Simulation summary

At the r²SCAN level, CaTiGeO5 in C2/c shows a formation energy per atom of -2.86 eV per atom.
At the PBE level, LiMgSn in F$\bar{4}$3m, no. 216 shows a formation energy per atom of -0.17 eV per atom.
At the r²SCAN+U+rVV10 level, CaMnScO$_4$ in C2, no. 5 shows a formation energy per atom of -3.11 eV per atom.
At the r²SCAN+rVV10 level, LiCuAl$_2$Se$_4$ in Pc, no. 7 shows a formation energy per atom of -0.98 eV per atom.
According to r²SCAN, scheelite-type YVO$_4$ in I4$_1$/a, no. 88 has a formation energy per atom of -3.27 eV per atom.
At the r²SCAN level, Ni$_2$V$_5$S$_{10}$ in C2/m, no. 12 shows a formation energy per atom of -1.01 eV per atom.
According to r²SCAN+rVV10, LaSbTe in Pnma, no. 62 has a formation energy per atom of -1.47 eV per atom.
At the r²SCAN+U level, CsFeGeO$_4$ in C2, no. 5 shows a formation energy per atom of -1.84 eV per atom.
According to r²SCAN, Ti$_5$Ru$_7$Sn$_3$ in P3m1, no. 156 has a formation energy per atom of -0.62 eV per atom.
According to r²SCAN, PbPtF$_6$ in R$\bar{3}$, no. 148 has a formation energy per atom of -2.00 eV per atom.
According to r²SCANh, Ag5CuPt2O8 in C2/m has a formation energy per atom of -0.41 eV per atom.
According to r²SCAN, WSbO5F in Cc has a formation energy per atom of -2.01 eV per atom.